DFT results

When the silver cadmium indium sulfide AgCdInS3 (Cm) is calculated with r²SCAN, the r2SCAN-calculated ε_inf is 6.39.
We ran r²SCAN on BiSiTe3 (P-31m) and found that its r2SCAN-calculated ε_inf is 15.06.
We ran r²SCAN on BiIrSe (P213) and found that its r2SCAN-calculated ε_inf is 20.92.
When orthorhombic BVO is calculated with r²SCAN, the r2SCAN-calculated ε_inf is 5.64.
We ran r²SCAN on the copper cadmium aluminum sulfide CuCdAlS3 (Cm) and found that its r2SCAN-calculated ε_inf is 6.07.
We ran r²SCAN on tetradymite-type Sb2Te2Se (R-3m) and found that its r2SCAN-calculated ε_inf is 28.36.
When orthorhombic BeSiN2 (Pna21) is calculated with r²SCAN, the r2SCAN-calculated ε_inf is 4.27.
When wurtz-kesterite Li2ZnSnS4 is calculated with r²SCAN, the r2SCAN-calculated ε_inf is 4.68.